Computed values

When Cr4RhPd (space group F-43m) is calculated with DFT (r2SCAN) (remark: metallic, and in good metals electrons carry most of the heat), the B/G is 1.80, the longitudinal wave speed cL is 4.93 km s⁻¹, the S-wave velocity VS is 2.79 km s⁻¹, the average elastic wave velocity vm is 3.10 km s⁻¹, the θD is 386 K and the minimum lattice thermal conductivity is 1.0 W m-1 K-1.